{"formula": "strontium tin telluride SrSn2Te3", "sg": "Immm", "xc": "r²SCAN+SOC", "calculated band gap [eV]": 0.7}
{"formula": "VW2GeSi5(100)", "sg": "Fmm2", "case": "film thickness 9.0 Å", "xc": "HSE06 hybrid DFT", "calculated band gap [eV]": 0.0}
{"formula": "intermetallic Hf5TiRh4(110)", "sg": "P4/mmm", "case": "film thickness 9.2 Å", "xc": "HSE06 hybrid DFT", "calculated band gap [eV]": 0.0}
{"formula": "In2SbBi", "sg": "I-42d", "case": "(110) surface, 4.7 Å film", "xc": "GW (G0W0 from r²SCAN)", "calculated band gap [eV]": 2.0}
{"formula": "SrO2", "sg": "Cmcm", "xc": "GW (G0W0 from r²SCAN)", "calculated band gap [eV]": 5.2}
{"formula": "thallium bismuth selenide Tl5BiSe4", "sg": "C2/m", "case": "(010) surface, film thickness 4.3 Å", "xc": "HSE06 hybrid DFT", "calculated band gap [eV]": 2.0}
{"formula": "MgCd2S2Te(11-20)", "sg": "P3m1", "case": "film thickness 4.2 Å", "xc": "HSE06 hybrid DFT", "calculated band gap [eV]": 3.4}
{"formula": "HfSi3Ge3C7", "sg": "Cm", "xc": "GFN1-xTB (tight binding)", "calculated band gap [eV]": 1.9}
{"formula": "intermetallic U2W(100)", "sg": "I4/mmm", "case": "film thickness 5.1 Å", "xc": "HSE12s", "calculated band gap [eV]": 0.0}
{"formula": "YInSe3", "sg": "P21/m", "case": "(100) surface, 20.9 Å film", "xc": "HSE06 hybrid DFT", "calculated band gap [eV]": 2.5}
{"formula": "intermetallic Y4RuNi3(110)", "sg": "P4/mmm", "case": "film thickness 4.7 Å", "xc": "HSE06 hybrid DFT", "calculated band gap [eV]": 0.0}
{"formula": "V5Cu", "sg": "P2/m", "xc": "r2SCAN meta-GGA", "calculated band gap [eV]": 0.0}
{"formula": "ScZr3Sb2P2", "sg": "Cm", "xc": "HSE06 hybrid DFT", "calculated band gap [eV]": 0.0}
{"formula": "Mg3Zn9Al2", "sg": "Immm", "case": "(010) surface, 9.5 Å film", "xc": "HSE06 hybrid DFT", "calculated band gap [eV]": 0.0}
{"formula": "clinopyroxene SrCoGe2O6(001)", "case": "film thickness 7.9 Å", "xc": "HSE06 hybrid DFT", "calculated band gap [eV]": 4.0}
{"formula": "MgCd3S2Te2", "sg": "Cm", "xc": "r2SCAN meta-GGA", "calculated band gap [eV]": 1.3}